(-111)-oriented monoclinic ZrO2 after surface hydroxylation (4.5 × 10¹⁴ OH/cm² in bridging sites), surface Zr atom (bonded to 6 O; 1.7 Å below the surface's top heavy atom; one of 3 alike) | HSE06 ΔSCF on r2SCAN+rVV10 geometries (remark: its lab check passed, but had no case like this; its calibration, in a metal, may not carry over; less sure for a transition metal in a compound) | EB(Zr 3d5/2) (E_vac = 0, calibrated to one experimental line): 185.89 eV